formula	symmetry	system	method	remark	result
ordered MgTe₀.₂₅Se₀.₇₅	P-43m, No. 215	Cl on the Se site, substitution level 1/12	LDA	doubtful: the moment doesn't fit the electron count, so bands are partly filled on this k-mesh	calculated widest band gap in the vicinity of the Fermi level 1.872 eV; calculated occupied-unoccupied gap 0.000 eV
In₈Al₄P₁₀SbAs	Cm, No. 8	-	PBE+D3	-	ΔH_f -0.34 eV per atom